Crystal & Symmetry & Theory & Permittivity at 633 nm (ε1) & Permittivity at 633 nm (ε2) \\
\hline
Ba₂NiBiN & P4/mmm & r2SCAN+rVV10 & 6.8 & 5.3 \\